Formula, Method, Remark, Minimum energy thermochemically required for the reaction at 0 K [eV]
the gas-phase dissociative ionization e⁻ + SnCl2(NMe2) → SnCl(NMe2)⁺ + Cl + 2 e⁻, CCSD(T)//ωB97X-D3(BJ), not checked against measurements; a structure keeps a stray imaginary mode, 10.07